DFT results

VMoN2 (space group P4/mmm), under 9 GPa pressure / LDA / N(E) within ~0.2 eV of E_F: 0.778 states/eV per atom
Hf2Sn2S5Se3 (space group Pm) / LDA / average volume per atom: 22.4 Å3/atom